Simulation summary

When H in an interstitial position paired with a C substitutional in Si (charge 0, spin 1/2, about C3v symmetry, nucleus: Si with 1 H at 2.14 Å and 3 Si at 2.31 Å, with the most spin) is calculated with HSE06 (remark: the isotropic part lacks core polarization), the A_iso(²⁹Si) is -119 MHz and the anisotropic part b of the silicon-29 hyperfine interaction (where A∥ = a + 2b) is -62.2 MHz.